Calculated properties

Calculations on an O vacancy (charge +2; 4.2 Å into the amorphous ZrO2 from the interface; nearest its centre are O at 1.6 Å, O at 1.8 Å and Zr at 2.0 Å) in a stack of a-ZrO2/a-Al2O3 stack with PBEsol on HSE06 geometries (remark: atoms' shifts narrowly missed their lab check; one small model of the interface; includes a wider rearrangement of the stack; atoms move off their sites) yield a defect-induced O 1s BE shift in the initial-state approximation (one atom, 2.8 Å from the defect center) of 0.20 eV, a defect-induced Zr 3d BE shift in the initial-state approximation (one atom, 3.1 Å from the defect center) of 0.11 eV, a defect-induced O 1s BE shift in the initial-state approximation (one atom, 3.1 Å from the defect center) of 0.23 eV, a defect-induced O 1s BE shift in the initial-state approximation (one atom, 3.2 Å from the defect center) of 0.12 eV, a defect-induced O 1s BE shift in the initial-state approximation (one atom, 3.3 Å from the defect center) of -0.09 eV and a defect-induced O 1s BE shift in the initial-state approximation (one atom, 3.6 Å from the defect center) of -0.01 eV.